First-principles data

In3Ir2Ti3 (space group #189), (10-10) surface, slab thickness = 19.0 Å
functional: r²SCAN
mean nearest-neighbor separation: 2.690 Å
vertical distance between the film's topmost and bottommost nuclei: 17.96 Å
separation of the closest pair of atoms: 2.473 Å

FeYF6 (space group #225), (001) surface, slab thickness = 12.3 Å
functional: HSE
mean nearest-neighbor separation: 1.952 Å
vertical distance between the film's topmost and bottommost nuclei: 12.02 Å
separation of the closest pair of atoms: 1.784 Å

ZnCu2SiSSe3 (space group #8), (010) surface, slab thickness = 3.8 Å
functional: HSE
mean nearest-neighbor separation: 2.252 Å
vertical distance between the film's topmost and bottommost nuclei: 3.713 Å
separation of the closest pair of atoms: 2.175 Å

Sr2NiO3Cl, (100) film, about 8 Å thick, with V for the outermost Ni
functional: GGA-PBEsol
mean nearest-neighbor separation: 2.201 Å
distance between the outermost atomic planes: 6.999 Å
nearest-neighbor distance between a substituted site and the rest of the film: 1.711 Å

MoZrO4 (space group #141), (110) surface, slab thickness = 7.0 Å
functional: HSE
mean nearest-neighbor separation: 2.021 Å
vertical distance between the film's topmost and bottommost nuclei: 5.416 Å
separation of the closest pair of atoms: 1.983 Å

NiRu2Hf3 (space group #123), (110) surface, slab thickness = 11.3 Å
functional: r²SCAN
mean nearest-neighbor separation: 2.683 Å
vertical distance between the film's topmost and bottommost nuclei: 9.232 Å
separation of the closest pair of atoms: 2.561 Å

CrRbSe2 (space group #160), (11-20) surface, slab thickness = 5.7 Å
functional: r²SCAN
remark: doubtful: the cell's symmetry or starting geometry may have kept it from a lower structure
mean nearest-neighbor separation: 2.649 Å
vertical distance between the film's topmost and bottommost nuclei: 5.241 Å
separation of the closest pair of atoms: 2.363 Å

PdPt4Zr (space group #63), (010) surface, slab thickness = 5.9 Å
functional: r²SCAN
mean nearest-neighbor separation: 2.755 Å
vertical distance between the film's topmost and bottommost nuclei: 3.996 Å
separation of the closest pair of atoms: 2.735 Å

Ca2MgWO6 (space group P21/c), (010) surface, 11.1 Å film
functional: HSE
mean nearest-neighbor separation: 1.958 Å
vertical distance between the film's topmost and bottommost nuclei: 10.44 Å
separation of the closest pair of atoms: 1.787 Å

Co3Si (space group #59), (100) surface, slab thickness = 4.0 Å
functional: r²SCAN
mean nearest-neighbor separation: 2.396 Å
vertical distance between the film's topmost and bottommost nuclei: 2.255 Å
separation of the closest pair of atoms: 2.371 Å

HfZr5In6 (space group Immm), (001) surface, 19.8 Å film
functional: r²SCAN
mean nearest-neighbor separation: 3.111 Å
vertical distance between the film's topmost and bottommost nuclei: 17.91 Å
separation of the closest pair of atoms: 3.057 Å

GaRuHf (space group #189), (10-10) surface, slab thickness = 6.1 Å
functional: r²SCAN
mean nearest-neighbor separation: 2.589 Å
vertical distance between the film's topmost and bottommost nuclei: 4.597 Å
separation of the closest pair of atoms: 2.432 Å

Ir5Mo (space group #12), (010) surface, slab thickness = 5.8 Å
functional: r²SCAN
mean nearest-neighbor separation: 2.635 Å
vertical distance between the film's topmost and bottommost nuclei: 3.758 Å
separation of the closest pair of atoms: 2.599 Å

Al2Pt3 (space group #194), (10-10) surface, slab thickness = 9.3 Å
functional: r²SCAN
mean nearest-neighbor separation: 2.498 Å
vertical distance between the film's topmost and bottommost nuclei: 7.566 Å
separation of the closest pair of atoms: 2.442 Å

cadmium(II) iodide (space group #166), ultrathin sheet, 4 monolayers
functional: HSE06+D3
mean nearest-neighbor separation: 3.001 Å
distance between the outermost atomic planes: 24.43 Å
mean interlayer distance: 7.003 Å

CaLi2Br4 (space group #12), (110) surface, slab thickness = 12.1 Å
functional: HSE
mean nearest-neighbor separation: 2.530 Å
vertical distance between the film's topmost and bottommost nuclei: 11.63 Å
separation of the closest pair of atoms: 2.384 Å